AlFeCu2O4(11-20) surface in No. 164, 4.2 Å slab
functional: PBEsol
magnetization M: 0.37 μB/atom

IrMnTaTi, (110) slab, ca. 9 Å thick, outermost iridium exchanged for cobalt
functional: SCAN+rVV10
remark: doubtful
magnetization M: 0.20 μB/atom

SmRh2B2C in I4/mmm
functional: HSE06
magnetization M: 0.85 μB/atom

Fe2CoSe4(0 1 0) surface in No. 12, 3.5 Å slab
functional: BEEF-vdW
remark: doubtful
magnetization M: 0.38 μB/atom